crystal & space group & theory & average Hf-site bond length (4 nearest neighbors) [Å] \\
\hline
HfGeSi2O8 & C2 & GGA-PBEsol & 1.928 \\
Hf3GeSi2N8 & Pm & GGA-PBEsol & 2.011 \\
HfSi2N4 & Pm & GGA-PBEsol & 2.000 \\
Hf2SiN4 & Cc & GGA-PBE & 2.138 \\
HfSiC2 & Cm & GGA-PBEsol & 2.130 \\